Compound; Space group; Functional; Energy above the lowest-energy combination of other phases [meV per atom]
trigonal Ge3WN6; P3m1, trigonal; DFT-r2SCAN; -4
monoclinic Na3Cu3O4; C2/m, monoclinic; r2SCAN+U; 33